Simulation summary

## bare Si(100) in the p(2×2) buckled-dimer reconstruction, N atom (bonded to 2 H and N) of intact adsorbed N2H4, coverage 0.85 per nm²
r2SCAN ΔSCF on r2SCAN+rVV10 geometries results
remark: not checked against measurements; at best metastable, as a reacted form is lower; less sure, as electrons probably drifted into a level that the hole pulls down
N 1s core-level shift (CLS) from the line of N with bonds to 2 H and to N in gas-phase N$_2$H$_4$: -0.54 eV
final-state contribution to the N 1s core-level shift relative to N bonded to 2 H and N in gas-phase N$_2$H$_4$: -2.67 eV

## hexagonal gallium mononitride, phosphorus-phosphorus pair (P$_\text{N}$–P$_\text{N}$), charge 0, atom: N with 4 Ga at 1.92 to 1.95 Å, 3.3 Å from the defect
r2SCAN ΔSCF results
remark: such values missed their lab check
N 1s BE shift vs. pristine crystal: -0.09 eV
initial-state contribution to the N 1s core-level shift relative to the perfect crystal: -0.08 eV
final-state contribution to the N 1s core-level shift relative to the perfect crystal: -0.01 eV

## silanol-terminated SiO$_2$ (α-cristobalite, (101) face) with 4.9 single ≡Si–OH sites per nm², N atom (in C4H12NO3Si; bonded to 2 C and Si; accepting an H bond from O) of the adsorbed product of the step O-SiMe2(NMe2)* + O3 → O-SiMe(NMe2)(CH2-OOOH)* (earlier: SiMe2(NMe2)2 binds at O-H and loses NMe2 as HNMe2), coverage 0.61 per nm²
r2SCAN ΔSCF on r2SCAN+rVV10 geometries results
remark: not checked against measurements; the product may have lower forms
N 1s CLS (ref.: N bonded to 2 C and 1 Si in BDMADMS gas): 0.85 eV
initial-state shift ΔE$_{init}$(N 1s) relative to N bonded to 2 C and Si in a free SiMe2(NMe2)2 molecule: 1.51 eV
final-state contribution to the N 1s binding-energy shift relative to N bonded to 2 C and Si in gas-phase SiMe2(NMe2)2: -0.66 eV

## Ru(0001) slab with an ordered (2×2) overlayer of O adatoms in threefold hcp positions (¼ monolayer), N atom (bonded to N, and to Ru of the surface) of intact adsorbed N2O, coverage 0.99 per nm²
PBEsol ΔSCF on r2SCAN+rVV10 geometries results
remark: not checked against measurements; at best metastable, as a reacted form is lower
shift in the nitrogen 1s binding energy with respect to nitrogen bonded to nitrogen in gaseous N$_2$O, once the adsorbate-free surface's work function is added: -2.70 eV

## cuprite (red copper oxide), nitrogen-hydrogen pair (N$_\text{O}$–H$_\text{i}$), charge 0, atom: N with 1 H at 1.05 Å and 4 Cu at 1.84 to 1.92 Å, part of the defect
HSE06 ΔSCF on r2SCAN geometries results
remark: such values missed their lab check
N 1s BE shift referenced to the nitrogen-on-oxygen defect with charge -1: 2.29 eV

## bare, unpassivated (100) TiN, N atom (bonded to N and C, and to Ti of the surface) of intact adsorbed benzotriazole, coverage 0.86 per nm²
RPBE ΔSCF on r2SCAN+rVV10 geometries results
remark: not checked against measurements
core-level N 1s binding-energy shift (relative to N bonded to N and C in gaseous benzotriazole, after adding the adsorbate-free surface's work function): -3.17 eV

## wurtzite aluminium nitride (space group #186), germanium-hydrogen pair (Ge$_\text{Al}$–H$_\text{i}$), charge 0, atom: N with 3 Al at 1.87 to 1.95 Å and 1 Ge at 1.90 Å, 1.9 Å from the defect
r2SCAN ΔSCF results
remark: such values missed their lab check
N 1s BE shift vs. pristine crystal: 0.20 eV
initial-state contribution to the N 1s core-level shift relative to the perfect crystal: 0.42 eV
final-state contribution to the N 1s core-level shift relative to the perfect crystal: -0.22 eV

## bare a-InGaZnO$_4$, N atom (bonded to 2 C and Sn, and to Ga of the surface) of intact adsorbed Sn(NMe2)4, coverage 0.86 per nm²
PBEsol ΔSCF on r2SCAN+rVV10 geometries results
remark: not checked against measurements; one small patch, and a learned potential made the glass
N 1s core-electron binding energy shift (ΔCEBE) relative to N attached to 2 C and one Sn in gaseous Sn(N(CH3)2)4: 0.83 eV

## Al$_2$SiO$_5$-on-GaN heterostructure with (0001) substrate orientation, N atom (bonded to 1 Al at 1.86 Å and 3 Ga at 1.92 to 1.96 Å; 1.1 Å into the GaN from the interface at the N face (000-1) of GaN) in a stack
HSE06 ΔSCF results
remark: atoms' shifts narrowly missed their lab check; one small model of the interface
N 1s BE shift (reference: mean peak position inside the GaN): -0.21 eV

## Si$_3$N$_4$ on polar GaN surfaces, N atom (bonded to 2 Si at 1.75 to 1.78 Å and 1 Ga at 1.98 Å; 2.7 Å from the defect's centre; 1.3 Å into the amorphous Si3N4 from the interface at the Ga face (0001) of GaN) at an N vacancy (charge -1; 1.5 Å into the amorphous Si3N4 from the interface at the Ga face (0001) of GaN) in a stack
HSE06 ΔSCF results
remark: atoms' shifts narrowly missed their lab check; one small model of the interface; a bond of the stack has broken
N 1s core-level shift (CLS) referenced to the same atom in the defect-free cell: -2.24 eV

## Al2O3 on Al0.25Ga0.75N(0001), N atom (bonded to 1 Al at 1.90 Å and 3 Ga at 1.95 to 1.96 Å; 6.1 Å into the Al0.25Ga0.75N from the interface at the N face (000-1) of Al0.25Ga0.75N) in a stack
HSE06 ΔSCF results
remark: atoms' shifts narrowly missed their lab check; one small model of the interface; the glass has partly ordered
N 1s BE shift (reference: mean peak position inside the Al$_{0.25}$Ga$_{0.75}$N): 0.00 eV

## bare NiAl(110), N atom (in N2; bonded to N, and to Ni of the surface) of reacted N2O (split into N2 (on Ni) and O (on Al and Ni)), coverage 1.08 per nm²
r2SCAN ΔSCF on r2SCAN+rVV10 geometries results
remark: not checked against measurements; other products may be lower
shift in the nitrogen 1s binding energy with respect to nitrogen bonded to nitrogen in gaseous N$_2$O, once the adsorbate-free surface's work function is added: -3.02 eV
N 1s BE shift due to initial-state effects (reference: N attached to one N in an isolated N$_2$O molecule, after addition of the work function of the surface without adsorbate): 1.29 eV
final-state contribution ΔE$_{final}$ to the N 1s BE shift from N bonded to a neighboring N in gaseous N$_2$O (vacuum-referenced by adding the adsorbate-free surface's work function): -4.31 eV